ordered ZnSn0.5Ge0.5P2 [I-4] was studied in Boltzmann equation in the hybrid HSE06, where its coherence (tunnelling) conductivity normalised to total κL at room temperature (HSE06 + BTE) equals 0.24 %, its κL,max/κL,min at room temperature (HSE06, BTE) equals 1.00, its lowest directional lattice thermal conductivity at room temperature from the Boltzmann transport equation with HSE06 equals 32.75 W/m·K, its mean phonon Γ/ω (HSE06, 300 K) equals 0.6 % and its HSE06-BTE ⟨κl⟩ at room temperature equals 32.81 W/m·K.

Sm2GeO5 [Pnma] was studied in Boltzmann equation in the hybrid HSE06, where its coherence (tunnelling) conductivity normalised to total κL at room temperature (HSE06 + BTE) equals 8.97 %, its κL,max/κL,min at room temperature (HSE06, BTE) equals 1.91, its lowest directional lattice thermal conductivity at room temperature from the Boltzmann transport equation with HSE06 equals 3.78 W/m·K, its mean phonon Γ/ω (HSE06, 300 K) equals 3.0 % and its average lattice thermal conductivity at room temperature (HSE06) equals 5.23 W/m·K.